First-principles data

Task: estimate the r²SCAN result for Ca₂CuY (space group P4mm, #99).
Answer: formation energy 0.0 eV per atom

Q: What does r²SCAN+rVV10 give for Cl₅K₂NaSn (space group Cmc2₁, #36)?
A: The field gradient Vzz (Na) is 0.55 ×10²¹ V/m², the field gradient's asymmetry (Na) is 0.79, the quadrupole coupling size (Na) is 1.38 MHz, the highest NQR line (Na) is 0.758 MHz, the field gradient Vzz (Sn) is 6.79 ×10²¹ V/m² and the field gradient's asymmetry (Sn) is 0.43.

Q: What does HSE give for InN₃Y₄ (space group P6₃/mmc, #194)?
A: The calculated band gap with spin-orbit coupling is 0.00 eV.

Task: estimate the r²SCAN result for O₈Sn₃Sr₂ (space group P6₃mc, #186).
Answer: bulk over shear modulus 3.58, longitudinal sound speed 5.20 km/s, transverse sound speed 2.35 km/s, mean sound speed 2.65 km/s, Debye temperature 316 K and minimum lattice thermal conductivity 0.89 W/(m K)

Q: What does r²SCAN give for Ga₄Mg₄Sr (space group P4₂/nmc, #137)?
A: The quadrupole coupling size (Mg) is 3.15 MHz, the highest NQR line (Mg) is 0.932 MHz, the field gradient Vzz (Ga) is -6.75 ×10²¹ V/m², the field gradient's asymmetry (Ga) is 0.80, the quadrupole coupling size (Ga) is 27.9 MHz and the highest NQR line (Ga) is 15.4 MHz.

Task: estimate the r²SCAN+rVV10 result for AcBiCdO (space group P4/nmm, #129).
Answer: electrons per atom (filled shells, Bi 6s) 1.7, band centre from the valence band top (filled shells, Bi 6s) -11.15 eV, electrons per atom (filled shells, Bi 6p) 4.1, band centre from the valence band top (filled shells, Bi 6p) -2.43 eV, electrons per atom (filled shells, O 2p) 4.6 and band centre from the valence band top (filled shells, O 2p) -4.16 eV

Q: What does HSE give for Li2BiPaO6 (space group R-3)?
A: The calculated band gap is 3.3 eV.

Q: What does r²SCAN give for Al₅CuSe₈ (space group C2, #5)?
A: The elastic constant (C46) is 0.2 GPa.

Q: What does r²SCAN give for AgCO2N6 (space group P2/c)?
A: The electron mass (at 4° from c) is 4.4 m_e, the electron mass (at 4° from the normal to the bc plane) is 21 m_e and the electron mass (along b) is 36 m_e.

Q: What does r²SCAN+rVV10 give for BaLaAuSeS2 (space group Cmcm)?
A: The band centre from the valence band top (filled shells, Au 5d) is -3.59 eV, the electrons per atom (filled shells, Se 4p) is 4.9, the band centre from the valence band top (filled shells, Se 4p) is -2.44 eV, the electrons per atom (filled shells, S 3p) is 4.9 and the band centre from the valence band top (filled shells, S 3p) is -2.16 eV.

Task: estimate the r²SCAN+rVV10 result for SSnTe₂Y₄ (space group Imma, #74).
Answer: volume 27 Å³ per atom

Task: estimate the r²SCAN+U result for SrCoSeO6 (space group C2).
Answer: hole mass (at 16° from the normal to the bc plane) 2.3 m_e, hole mass (at 16° from c) 4.7 m_e and hole mass (along b) 5.4 m_e

Q: What does r²SCAN give for P₂S₃Sc₆Sn (space group C2/m, #12)?
A: The unscreened plasma energy of free electrons is 3.60 eV, the least unscreened plasma energy over polarisations is 3.13 eV, the lowest plasmon is 18.03 eV, the sunlight absorbed by an opaque piece is 56 %, the daylight through a 10 nm film is 41 % and the width of hyperbolic range is 0.00 eV.

Task: estimate the r²SCAN result for Ni₂PtSi₂ (space group P4/mbm, #127).
Answer: field gradient Vzz (Ni) -1.51 ×10²¹ V/m², field gradient's asymmetry (Ni) 0.91, quadrupole coupling size (Ni) 5.91 MHz, highest NQR line (Ni) 3.34 MHz, field gradient Vzz (Si) -1.80 ×10²¹ V/m² and field gradient's asymmetry (Si) 1

Q: What does r²SCAN+U give for AlO₆VY₂ (space group P2₁/c, #14)?
A: The field gradient Vzz (V) is -8.69 ×10²¹ V/m², the field gradient's asymmetry (V) is 0.35, the quadrupole coupling size (V) is 10.9 MHz and the highest NQR line (V) is 2.31 MHz.

Task: estimate the r²SCAN result for Rh₆TaZn₅ (space group Cmmm, #65).
Answer: interband ε2 (0.5 eV) 58, interband ε2 (0.75 eV) 32, interband ε2 (1 eV) 26, interband ε2 (1.25 eV) 25, interband ε2 (1.5 eV) 22 and interband ε2 (2 eV) 20